m-HfO<sub>2</sub>, complex of a Mg dopant on a Hf site and a Si dopant on a Hf site, charge -1, spin 1/2, about C1 symmetry, nucleus: Hf with 7 O at 2.03 to 2.33 Å, 3.51 Å from the atom with the most spin; PBEsol on HSE06 geometries (remark: this charge is never the stable one); net spin on the atom (in its Voronoi cell) 0.002 electrons
4H-SiC, complex of a P dopant on a C site and a vanadium dopant on a Si site, 4H polytype, charge +1, spin 1/2, on the quasi-cubic site of C and the quasi-cubic site of Si, about Cs symmetry, nucleus: C with 4 Si at 1.86 to 1.89 Å, 4.03 Å from the atom with the most spin, mean of 2 alike; r2SCAN on HSE06 geometries; net spin on the atom (in its Voronoi cell) 0.009 electrons